Relaxed structures from a DFT study of interstitial Cu at the threading screw (c-type) dislocation in GaN (P63mc)

They can include metastable forms and reference structures, such as a clean host or a free molecule. Learned potentials proposed many of the starting structures, and made any amorphous part.

The defect in the dipole's cell (CuGa336N336, charge +1), relaxed in r2SCAN:
673
Lattice="17.5781 -19.2567 2.5678 20.6375 19.2567 -2.5087 0 0 10.3674" pbc="T T T"
N 15.408 13.271 -1.388
N 16.976 10.522 -1.34
N 23.313 10.573 -1.306
N 24.899 13.334 -1.29
N 20.143 10.551 -1.244
N 18.557 13.307 -1.182
N 21.727 13.327 -1.157
N 23.302 16.095 -0.985
Ga 13.75 8.687 -0.921
Ga 26.519 8.742 -0.888
N 20.134 16.081 -0.936
Ga 15.357 11.428 -0.798
Ga 15.343 5.943 -0.666
Ga 24.901 6.018 -0.687
Ga 16.944 8.692 -0.688
Ga 23.321 8.742 -0.671
Ga 24.925 11.484 -0.732
Ga 20.134 8.716 -0.603
Ga 18.54 11.453 -0.617
Ga 21.731 11.474 -0.596
Ga 16.949 14.195 -0.56
Ga 18.538 5.96 -0.519
Ga 21.725 5.981 -0.525
Ga 20.136 14.209 -0.452
Ga 23.327 14.224 -0.505
Ga 23.311 3.245 -0.372
Ga 16.949 3.21 -0.34
Ga 20.136 3.224 -0.297
N 4.25 3.24 -0.246
Ga 18.548 16.952 -0.222
Ga 21.721 16.964 -0.214
Ga 12.197 0.462 0.013
Ga 15.38 0.466 -0.019
Ga 18.558 0.469 -0.013
Ga 21.719 0.481 -0.015
N 7.497 3.228 0.057
N 32.816 3.239 0.07
N 9.265 0.389 0.231
Ga 2.638 2.288 0.241
Ga 23.376 -2.275 0.349
Ga 5.831 2.286 0.355
Ga 34.464 2.254 0.44
N 28.302 -3.172 0.488
Ga 13.824 -2.282 0.475
N 9.053 5.945 0.498
N 31.233 5.979 0.51
Ga 26.582 -2.285 0.589
Cu 29.63 0.249 0.721
N 29.548 3.265 0.694
N 10.62 8.696 0.69
N 29.658 8.744 0.746
Ga 24.974 -5.034 0.766
N 8.949 -3.142 0.775
N 10.741 3.211 0.802
N 7.432 -5.92 0.92
Ga 12.244 -5.018 0.907
Ga 10.635 -2.239 0.934
Ga 9.052 2.384 0.869
Ga 31.274 2.586 0.945
Ga 7.395 5.028 0.871
Ga 32.902 5.083 0.897
N 28.042 6.005 0.933
N 12.222 5.94 0.965
N 13.792 8.69 1.034
Ga 10.652 -7.762 1.146
Ga 26.566 -7.798 1.072
Ga 8.985 7.772 1.145
N 26.478 8.751 1.068
Ga 28.16 -5.022 1.18
N 31.458 -3.233 1.166
N 15.395 11.427 1.155
N 24.896 11.507 1.223
N 5.818 -3.161 1.317
N 26.432 3.272 1.317
N 15.37 5.917 1.29
N 24.874 5.997 1.267
N 16.964 8.681 1.266
N 23.301 8.74 1.282
N 18.552 11.464 1.337
Ga 29.74 -7.81 1.445
Ga 9.065 -4.978 1.363
N 27.883 0.562 1.439
N 13.798 3.134 1.428
Ga 10.583 5.019 1.386
Ga 29.678 5.104 1.35
N 18.547 5.932 1.435
N 21.718 5.957 1.429
N 20.133 8.711 1.35
N 21.721 11.489 1.357
N 16.978 14.221 1.394
N 23.309 14.258 1.449
Ga 7.479 -7.761 1.501
N 34.552 -3.181 1.542
Ga 12.163 7.779 1.531
N 20.138 14.239 1.501
N 16.967 3.164 1.617
N 23.307 3.199 1.582
Ga 28.106 7.841 1.553
Ga 13.758 10.525 1.644
Ga 31.361 -5.09 1.691
Ga 29.884 -2.314 1.666
N 7.168 -0.369 1.662
N 20.142 3.182 1.658
Ga 26.52 10.585 1.718
N 18.552 16.995 1.732
N 21.717 17.004 1.741
Ga 5.879 -5.026 1.786
N 4.177 -0.389 1.81
Ga 26.493 5.123 1.82
Ga 15.346 7.776 1.833
Ga 24.915 7.843 1.846
Ga 15.38 13.234 1.849
Ga 7.402 -2.249 1.888
N 1.054 -0.41 1.865
N 33.077 -0.362 1.893
N 36.145 -0.414 1.941
N 15.409 0.394 1.936
N 18.579 0.418 1.942
N 21.753 0.428 1.939
N 24.928 0.425 1.891
Ga 28.03 2.383 1.858
Ga 13.75 5.023 1.86
Ga 16.955 10.516 1.892
Ga 23.329 10.574 1.926
Ga 24.93 13.327 1.939
N 12.25 0.289 1.968
Ga 12.227 2.218 2.046
Ga 18.543 7.787 1.99
Ga 21.731 7.813 1.993
Ga 20.14 10.548 1.987
Ga 18.548 13.283 2.047
Ga 16.946 5.039 2.086
Ga 20.137 5.052 2.148
Ga 23.321 5.074 2.066
Ga 21.736 13.307 2.073
Ga 4.258 -2.277 2.192
N 20.201 -2.328 2.239
Ga 32.964 -2.283 2.185
N 30.243 -0.491 2.247
Ga 24.907 2.332 2.234
N 2.628 2.353 2.197
Ga 23.328 16.06 2.243
N 15.39 -16.032 2.343
N 18.611 -16.022 2.266
N 17.013 -2.338 2.265
N 23.398 -2.328 2.304
Ga 8.81 0.345 2.307
Ga 15.376 2.286 2.306
N 5.81 2.381 2.304
Ga 20.136 16.04 2.294
N 13.835 -2.361 2.426
Ga 18.554 2.299 2.379
Ga 21.734 2.311 2.369
N 34.471 2.355 2.401
N 17.005 -13.289 2.519
N 20.214 -13.285 2.516
N 18.611 -5.073 2.473
N 21.807 -5.069 2.516
N 18.61 -10.549 2.609
N 17.012 -7.811 2.628
N 20.211 -7.81 2.61
N 15.418 -5.08 2.578
N 26.626 -2.336 2.554
Ga 2.624 0.464 2.599
Ga 5.727 0.476 2.587
N 13.807 -13.274 2.679
N 23.426 -13.293 2.69
N 15.409 -10.546 2.694
N 21.815 -10.55 2.681
N 23.411 -7.807 2.745
N 25.003 -5.059 2.719
Ga 13.843 -0.459 2.744
Ga 16.997 -0.455 2.685
Ga 20.166 -0.448 2.679
Ga 23.338 -0.437 2.685
Ga 26.538 -0.411 2.651
Ga 34.613 0.45 2.736
Ga 37.71 0.456 2.689
Ga 17.022 -16.974 2.825
N 13.814 -7.813 2.798
Ga 31.682 0.565 2.848
N 8.968 2.271 2.826
N 31.294 2.451 2.817
N 7.424 5.059 2.824
N 32.868 5.107 2.849
N 25.015 -10.56 2.91
N 12.204 -10.531 2.925
N 12.232 -5.088 2.859
N 10.679 -2.42 2.894
N 26.597 -7.816 3.026
Ga 18.609 -3.203 2.962
Ga 21.789 -3.196 2.989
Ga 4.211 3.214 2.981
Ga 18.614 -14.22 3.072
N 10.612 -7.765 3.103
N 28.187 -5.092 3.132
Ga 15.441 -3.209 3.058
Ga 24.977 -3.173 3.146
Ga 10.719 -0.534 3.103
N 9.031 7.762 3.102
Ga 15.429 -14.224 3.153
Ga 21.796 -14.222 3.151
Ga 17.021 -11.468 3.248
Ga 20.203 -11.467 3.242
Ga 17.026 -5.959 3.198
Ga 20.203 -5.955 3.17
Ga 15.434 -8.711 3.346
Ga 18.613 -8.712 3.255
Ga 21.794 -8.712 3.316
Ga 23.381 -5.95 3.294
N 9.011 -4.986 3.324
Ga 7.382 3.179 3.271
Ga 32.957 3.257 3.336
N 10.628 4.968 3.347
N 29.639 5.046 3.304
Ga 23.383 -11.474 3.4
Ga 13.839 -11.448 3.406
N 29.785 -7.809 3.4
Ga 13.853 -5.969 3.383
Ga 12.302 -3.237 3.36
Ga 24.968 -8.725 3.529
N 7.434 -7.745 3.458
N 12.205 7.747 3.489
N 28.069 7.809 3.509
Ga 12.242 -8.693 3.578
Ga 26.541 -5.975 3.589
N 31.428 -5.115 3.639
N 29.881 -2.57 3.592
N 13.792 10.521 3.599
Ga 10.654 -11.441 3.702
Ga 10.656 -5.925 3.728
N 5.845 -4.974 3.744
Ga 28.141 -3.274 3.698
Ga 8.981 5.92 3.722
Ga 31.297 5.965 3.736
N 26.488 10.575 3.673
N 7.43 -2.167 3.848
N 27.971 2.283 3.795
N 13.796 4.983 3.817
N 26.459 5.069 3.771
N 15.378 7.76 3.788
N 24.892 7.819 3.799
N 16.969 10.531 3.845
N 15.38 13.293 3.801
Ga 9.065 -8.678 3.908
Ga 28.148 -8.725 3.863
Ga 29.648 3.222 3.926
N 18.554 7.778 3.943
N 21.724 7.799 3.946
Ga 10.572 8.688 3.917
N 20.14 10.554 3.94
N 23.312 10.572 3.879
N 24.896 13.335 3.894
Ga 29.748 -5.982 4.031
Ga 9.082 -3.159 3.98
N 12.241 2.175 3.991
Ga 10.565 3.134 3.994
N 16.966 5.01 4.04
N 23.302 5.046 4.019
Ga 29.703 8.734 3.975
N 18.549 13.311 4.001
N 21.722 13.329 4.027
Ga 7.48 -5.92 4.149
N 32.984 -2.263 4.132
N 4.257 -2.229 4.148
Ga 29.803 -0.686 4.11
N 20.138 5.028 4.101
N 24.865 2.29 4.186
Ga 12.154 5.925 4.192
Ga 28.105 5.99 4.173
N 20.117 16.086 4.25
N 23.294 16.097 4.2
N 15.381 2.245 4.259
N 18.555 2.264 4.333
N 21.722 2.276 4.323
Ga 13.75 8.689 4.262
Ga 26.518 8.742 4.298
Ga 31.413 -3.344 4.416
Ga 15.347 11.44 4.385
Ga 5.9 -3.171 4.543
N 5.853 0.537 4.519
Ga 26.482 3.273 4.541
Ga 15.343 5.945 4.517
Ga 24.907 6.006 4.499
Ga 16.941 8.697 4.496
Ga 23.322 8.739 4.513
Ga 24.924 11.485 4.453
N 16.972 -0.492 4.639
N 20.149 -0.485 4.632
N 23.301 -0.484 4.636
N 26.4 -0.471 4.626
N 2.653 0.504 4.551
N 37.69 0.495 4.644
Ga 20.132 8.718 4.581
Ga 18.537 11.456 4.567
Ga 21.729 11.475 4.588
Ga 16.938 14.198 4.621
N 13.774 -0.509 4.7
N 34.525 0.482 4.694
Ga 13.741 3.197 4.652
Ga 18.537 5.962 4.664
Ga 21.725 5.983 4.659
Ga 20.129 14.212 4.732
Ga 23.323 14.226 4.679
N 17.023 -16.913 4.782
Ga 34.533 -3.237 4.761
N 31.37 0.44 4.782
Ga 28.015 0.5 4.842
Ga 16.949 3.211 4.844
Ga 23.312 3.249 4.812
N 18.594 -3.229 4.917
N 21.794 -3.228 4.945
Ga 7.51 -0.401 4.902
N 4.254 3.241 4.938
Ga 20.135 3.226 4.887
N 18.61 -14.171 5.026
N 15.389 -3.232 5.014
Ga 4.267 -0.448 5.046
Ga 18.521 16.95 4.966
Ga 21.709 16.965 4.971
N 15.414 -14.17 5.108
N 21.804 -14.167 5.104
N 20.207 -5.967 5.124
N 24.994 -3.232 5.106
Ga 1.074 -0.462 5.099
N 10.464 -0.405 5.084
Ga 24.866 0.516 5.101
N 17.009 -11.438 5.201
N 20.209 -11.438 5.195
N 18.608 -8.703 5.208
N 17.003 -5.966 5.151
Ga 32.943 -0.519 5.167
Ga 36.119 -0.482 5.183
Ga 12.197 0.462 5.197
Ga 15.38 0.466 5.165
Ga 18.559 0.47 5.17
Ga 21.726 0.482 5.165
N 7.498 3.228 5.241
N 15.406 -8.699 5.3
N 21.811 -8.708 5.27
N 13.794 -5.96 5.339
N 23.41 -5.972 5.25
N 12.165 -3.204 5.324
N 32.845 3.226 5.275
N 23.409 -11.454 5.353
N 13.811 -11.428 5.36
N 9.265 0.389 5.416
Ga 2.643 2.289 5.426
Ga 18.62 -16.044 5.495
N 12.199 -8.695 5.534
N 25.009 -8.729 5.485
N 26.602 -5.98 5.549
Ga 17.002 -2.284 5.494
Ga 20.185 -2.28 5.467
Ga 23.365 -2.269 5.53
Ga 5.833 2.286 5.54
Ga 15.452 -16.044 5.566
Ga 34.494 2.261 5.625
Ga 17.026 -13.293 5.749
Ga 20.202 -13.293 5.746
N 10.61 -11.453 5.657
N 10.59 -5.929 5.687
Ga 18.607 -5.035 5.703
Ga 21.79 -5.034 5.745
N 28.202 -3.225 5.655
Ga 13.823 -2.281 5.658
Ga 26.534 -2.275 5.74
N 9.054 5.944 5.681
N 31.242 5.967 5.691
Ga 18.612 -10.541 5.84
N 28.196 -8.736 5.821
Ga 20.203 -7.789 5.84
Ga 15.425 -5.035 5.809
Ga 13.858 -13.273 5.917
Ga 23.38 -13.305 5.918
Ga 15.434 -10.534 5.926
Ga 21.794 -10.546 5.911
N 9.021 -8.69 5.864
Ga 17.02 -7.786 5.86
Ga 24.965 -5.035 5.947
Ga 31.295 2.214 5.885
N 29.622 3.196 5.872
N 10.62 8.694 5.873
N 29.661 8.735 5.93
Ga 13.835 -7.783 6.029
Ga 23.385 -7.795 5.974
N 29.787 -5.965 5.989
N 8.947 -3.141 5.959
N 10.742 3.21 5.986
Ga 24.976 -10.564 6.139
N 7.43 -5.919 6.105
Ga 12.243 -5.017 6.091
Ga 10.634 -2.239 6.119
Ga 9.053 2.383 6.053
Ga 7.396 5.028 6.055
Ga 32.888 5.033 6.083
N 12.222 5.939 6.149
N 28.076 5.966 6.126
Ga 12.243 -10.531 6.154
N 13.793 8.689 6.217
Ga 10.651 -7.76 6.331
Ga 26.557 -7.806 6.255
N 31.378 -3.18 6.345
Ga 8.985 7.77 6.329
N 26.488 8.736 6.253
N 15.391 11.433 6.337
Ga 28.126 -5.049 6.361
N 16.964 8.683 6.449
N 24.9 11.501 6.408
Ga 9.064 -4.977 6.548
N 5.815 -3.16 6.501
N 26.48 3.192 6.492
Ga 29.723 5.028 6.522
N 15.371 5.916 6.473
N 24.895 5.969 6.452
N 20.137 8.708 6.534
N 23.309 8.73 6.466
N 18.554 11.462 6.52
N 21.724 11.485 6.54
Ga 29.737 -7.807 6.625
Ga 29.678 -2.29 6.64
N 13.799 3.134 6.612
Ga 10.584 5.019 6.569
N 18.549 5.932 6.619
N 21.725 5.952 6.613
N 16.979 14.217 6.574
N 23.309 14.256 6.633
Ga 7.478 -7.76 6.685
N 34.521 -3.175 6.718
Ga 12.164 7.778 6.715
Ga 28.117 7.814 6.734
N 20.137 14.239 6.685
N 7.164 -0.368 6.847
N 28.161 0.377 6.839
N 16.969 3.164 6.801
N 20.147 3.18 6.842
N 23.324 3.189 6.77
Ga 13.759 10.522 6.829
Ga 31.323 -5.058 6.875
Ga 26.524 10.575 6.901
N 18.542 16.994 6.919
N 21.713 17.004 6.924
Ga 5.877 -5.025 6.97
N 4.168 -0.388 6.995
Ga 28.12 2.326 6.969
Ga 13.751 5.022 7.044
Ga 26.519 5.074 6.982
Ga 15.348 7.775 7.017
Ga 24.925 7.825 7.026
Ga 15.374 13.243 7.027
Ga 7.399 -2.249 7.073
N 1.029 -0.408 7.053
N 32.888 -0.399 7.133
N 36.075 -0.415 7.138
N 15.409 0.393 7.12
N 18.579 0.418 7.125
N 21.754 0.425 7.122
N 24.926 0.419 7.063
Ga 16.954 10.519 7.074
Ga 23.332 10.568 7.109
Ga 24.931 13.324 7.122
N 29.421 -0.317 7.193
N 12.25 0.289 7.152
Ga 12.228 2.218 7.23
Ga 23.33 5.066 7.25
Ga 18.544 7.788 7.173
Ga 21.735 7.809 7.177
Ga 20.141 10.546 7.17
Ga 18.548 13.28 7.231
Ga 16.947 5.038 7.27
Ga 20.14 5.051 7.331
Ga 21.736 13.305 7.256
N 18.619 -16.02 7.45
Ga 4.252 -2.277 7.377
N 17.012 -2.338 7.449
N 20.201 -2.329 7.423
Ga 32.906 -2.327 7.371
Ga 24.926 2.317 7.423
N 2.623 2.352 7.381
Ga 23.326 16.06 7.427
N 15.413 -16.024 7.523
N 23.4 -2.331 7.491
Ga 8.807 0.345 7.492
Ga 15.377 2.286 7.49
N 5.808 2.381 7.488
Ga 20.132 16.042 7.477
N 13.835 -2.362 7.61
Ga 18.557 2.298 7.563
Ga 21.74 2.309 7.551
N 34.451 2.336 7.582
N 17.007 -13.286 7.703
N 20.215 -13.284 7.7
N 18.61 -5.073 7.657
N 21.805 -5.07 7.699
N 26.619 -2.389 7.715
N 18.61 -10.549 7.793
N 17.011 -7.812 7.813
N 20.211 -7.81 7.793
N 15.417 -5.08 7.762
Ga 26.479 -0.481 7.792
Ga 2.609 0.463 7.783
Ga 5.721 0.476 7.771
N 13.801 -13.284 7.871
N 23.427 -13.294 7.874
N 21.815 -10.55 7.865
N 15.407 -10.548 7.879
N 23.409 -7.811 7.928
N 24.998 -5.069 7.903
Ga 13.843 -0.46 7.928
Ga 16.998 -0.455 7.869
Ga 20.166 -0.448 7.862
Ga 23.335 -0.44 7.868
Ga 34.499 0.435 7.916
Ga 31.351 0.473 7.918
Ga 37.668 0.453 7.873
N 31.239 2.347 7.919
Ga 17.034 -16.972 8.01
N 13.813 -7.814 7.982
N 12.232 -5.089 8.043
N 8.967 2.271 8.009
N 7.423 5.059 8.008
N 32.848 5.063 8.039
N 25.014 -10.563 8.094
N 12.203 -10.534 8.109
Ga 18.608 -3.204 8.146
N 10.679 -2.42 8.078
N 26.594 -7.823 8.21
Ga 15.44 -3.21 8.242
Ga 21.789 -3.198 8.173
Ga 4.207 3.213 8.165
Ga 15.431 -14.222 8.339
Ga 18.615 -14.219 8.257
Ga 21.797 -14.222 8.335
N 10.611 -7.768 8.287
N 28.182 -5.119 8.32
Ga 24.976 -3.188 8.34
Ga 10.719 -0.534 8.286
N 9.031 7.762 8.286
Ga 17.021 -11.467 8.432
Ga 20.203 -11.466 8.427
Ga 18.613 -8.712 8.439
Ga 17.025 -5.96 8.382
Ga 20.202 -5.956 8.354
Ga 15.432 -8.714 8.53
Ga 21.792 -8.713 8.5
Ga 23.377 -5.956 8.478
N 9.011 -4.988 8.508
Ga 12.302 -3.238 8.544
Ga 7.38 3.179 8.454
Ga 32.878 3.184 8.457
N 10.628 4.968 8.531
N 29.646 5.024 8.486
Ga 13.835 -11.458 8.591
Ga 23.383 -11.475 8.584
N 29.786 -7.816 8.582
N 7.435 -7.75 8.642
Ga 13.853 -5.97 8.566
N 29.865 -2.573 8.596
Ga 24.966 -8.728 8.714
N 12.205 7.747 8.672
N 28.073 7.806 8.69
Ga 12.241 -8.697 8.762
Ga 26.533 -5.987 8.781
N 31.41 -5.097 8.824
N 13.795 10.518 8.785
Ga 10.655 -11.457 8.883
Ga 10.656 -5.927 8.912
N 5.846 -4.976 8.928
Ga 28.141 -3.313 8.875
N 27.946 2.352 8.923
N 26.452 5.086 8.936
Ga 8.98 5.92 8.906
Ga 31.294 5.955 8.914
N 26.49 10.573 8.855
Ga 28.148 -8.729 9.047
N 7.43 -2.168 9.031
N 13.796 4.982 9.001
N 15.379 7.758 8.972
N 24.892 7.824 8.979
Ga 9.065 -8.685 9.091
Ga 29.548 -0.818 9.073
Ga 29.671 3.2 9.092
N 18.557 7.774 9.126
N 21.726 7.797 9.129
Ga 10.572 8.689 9.101
Ga 29.749 -5.997 9.219
Ga 9.081 -3.16 9.163
N 12.241 2.175 9.174
Ga 10.565 3.134 9.178
N 16.967 5.009 9.224
N 23.304 5.043 9.203
Ga 29.705 8.733 9.156
Ga 7.48 -5.923 9.332
N 32.979 -2.299 9.313
N 4.256 -2.23 9.332
N 20.139 5.025 9.284
Ga 28.107 5.989 9.342
N 15.381 2.244 9.443
N 24.877 2.28 9.38
Ga 12.154 5.925 9.376
N 18.555 2.262 9.517
N 21.722 2.272 9.504
Ga 31.372 -3.32 9.593
Ga 5.899 -3.172 9.726
N 26.338 -0.546 9.73
N 2.646 0.503 9.734
N 5.85 0.537 9.703
Ga 26.456 3.332 9.733
N 16.971 -0.493 9.823
N 20.147 -0.487 9.815
N 23.291 -0.49 9.821
N 37.668 0.493 9.824
Ga 13.741 3.196 9.835
N 13.774 -0.51 9.883
N 31.15 0.141 9.856
N 34.461 0.482 9.858
Ga 27.715 0.71 9.911
N 17.009 -16.917 9.967
Ga 34.528 -3.249 9.951
N 18.596 -3.23 10.101
N 21.801 -3.23 10.129
Ga 7.509 -0.401 10.085
N 18.606 -14.175 10.211
N 15.39 -3.233 10.198
Ga 4.262 -0.447 10.228
N 15.408 -14.184 10.293
N 21.803 -14.167 10.288
N 17.003 -5.968 10.335
N 20.209 -5.968 10.308
N 25.023 -3.229 10.304
Ga 1.062 -0.46 10.278
Ga 32.883 -0.542 10.317
N 10.465 -0.405 10.266
Ga 24.846 0.497 10.306
N 17.006 -11.443 10.385
N 20.208 -11.439 10.379
N 18.608 -8.705 10.392
N 23.416 -5.971 10.435
Ga 36.084 -0.476 10.354
N 23.41 -11.452 10.538
N 13.804 -11.444 10.545
N 15.404 -8.705 10.484
N 21.813 -8.708 10.454
N 13.795 -5.962 10.522
N 12.166 -3.205 10.507
Ga 18.61 -16.049 10.678
N 12.2 -8.699 10.718
N 25.014 -8.723 10.671
N 26.622 -5.965 10.739
Ga 17.004 -2.285 10.678
Ga 20.189 -2.282 10.651
Ga 15.428 -16.06 10.752
N 10.61 -11.461 10.841
Ga 17.019 -13.3 10.932
Ga 20.199 -13.295 10.93
N 10.591 -5.931 10.871
Ga 18.608 -5.036 10.887
Ga 21.793 -5.036 10.929
Ga 18.61 -10.543 11.024
N 9.022 -8.693 11.047
N 28.199 -8.736 11.004
Ga 17.019 -7.789 11.043
Ga 20.203 -7.79 11.024
Ga 15.425 -5.036 10.993
Ga 13.841 -13.298 11.089
Ga 23.379 -13.304 11.101
Ga 15.428 -10.543 11.108
Ga 21.794 -10.546 11.095
Ga 13.834 -7.786 11.213
Ga 23.387 -7.794 11.159
N 29.803 -5.971 11.176
Ga 24.978 -10.561 11.323
Ga 12.242 -10.537 11.335
